We ran rVV10 on ZrW2S5Se (Cm, no. 8) and found that its mean atomic volume is 20.7 A^3/atom.